Computed values

* gas-phase reaction GeF4 + H2S → GeF3(SH) + HF: transition-state theory on ωB97M(2)//PBE0-D3(BJ) (remark: not checked against measurements; the barrier from the reactants' complex may be much higher) log10 of the pseudo-first-order rate coefficient (s⁻¹) at 200 °C under 100 Pa of the co-reactant -7.2, log10 of the pseudo-first-order rate coefficient (s⁻¹) at 300 °C under 100 Pa of the co-reactant -5.4, log10 of the pseudo-first-order rate coefficient (s⁻¹) at 400 °C under 100 Pa of the co-reactant -4.1
* reaction SnH3(SiH3)(g) → SnH2(SiH3)(g) + H(g): B2GP-PLYP-D3(BJ)//ωB97X-D3(BJ) (remark: not checked against measurements) ΔE_diss(0 K) 3.05 eV
* F2 adsorbed on bare Ru(0001), coverage 0.99 per nm², reacted: split into 2 × F (on Ru), 1 F-F bond opened: RPBE (remark: the same calculation in r2SCAN+rVV10 missed its lab check) adsorption energy of the reacted state relative to the gas-phase molecule (negative if exothermic) -5.59 eV
* diamond cubic Si (space group Fd-3m), vacancy of Si next to interstitial H, in its lowest form at each charge: HSE06 hybrid DFT (remark: the spin is unsure) E_f(strained) − E_f(unstrained) for q = -1 at EF = E_VBM, hydrostatic ΔV/V0 = -1.5% -84 meV, E_f(strained) − E_f(unstrained) for q = -1 at EF = E_VBM, hydrostatic ΔV/V0 = +1.5% 60 meV, E_f(ε) − E_f(0) for charge state q = -1 with EF at the VBM, biaxial strain ε = +2% in the (001) plane, most favorable orientation -131 meV, formation enthalpy change of the defect in charge state -1 with uniaxial loading along [110] to -1% strain, preferred orientation, Fermi energy at the valence-band edge -141 meV, formation enthalpy change of the defect in charge state -1 with uniaxial loading along [110] to +1% strain, preferred orientation, Fermi energy at the valence-band edge -47 meV
* cubic Nb3Rh (space group Pm-3n), r2SCAN structure: LAK + Boltzmann transport with a constant mean free path (remark: the same calculation in r2SCAN missed its lab check) Hall carrier density at 295 K from the absolute value of the average Hall coefficient 6.04 ×10²² cm⁻³, Hall mobility at 295 K divided by the mean free path in nm 0.680 cm² V⁻¹ s⁻¹
* H interstitial near the nitrided SiO2/4H-SiC interface on the polar faces, 1.5 Å into the amorphous SiO2 from interface 1, the Si face, (0001), of 4H-SiC against nitrided SiO2, bonded to 1 C at charge +2, bonded to 1 C at charge -1: HISS (remark: one site in one model; one charge is only metastable; includes a wider rearrangement of the stack; not converged with the cell's size; the same calculation in HSE06 missed its lab check) (+2/+1) charge transition level above the VBM of 4H-SiC -0.05 eV
* gaseous SnH3(NEt2), name: (diethylamido)trihydridotin: B2GP-PLYP-D3(BJ)//ωB97X-D3(BJ) (remark: not checked against measurements; the ion is at best metastable) electron affinity (adiabatic) -0.25 eV, VDE (anion) 1.19 eV
* the reaction CH2NH2* → CH2NH* + H* on Mo(111): RPBE//rev-vdW-DF2 activation barrier relative to the adsorbed reactant 0.95 eV